monoclinic Ag3In2BiO6 (space group C2/m); r2SCAN; largest normal-mode wavenumber at the simulation cell's Brillouin-zone center 586.5 cm-1